{"compound": "Cd4HgS4Te", "space_group": "Imm2", "system": "(100) surface, 4.2 Å film", "method": "r²SCAN", "surface energy [J/m2]": 0.30}